## In on Al's site near the interface of amorphous Al2O3 on amorphous InGaZn4O7, 2.1 Å into the amorphous Al2O3 from interface 1, at a site bonded to 4 O
TASK results
remark: one site in one model; shallow levels aren't counted
charge state stable throughout the band gap of amorphous InGaZn4O7: 0.00 e

## defect complex of Si_Zn and H near the interface of amorphous HfO2 on amorphous InGaZn4O7, 2.3 Å into the amorphous InGaZn4O7 from interface 1
HISS results
remark: one site in one model; shallow levels aren't counted
charge state stable throughout the band gap of amorphous InGaZn4O7: 3 e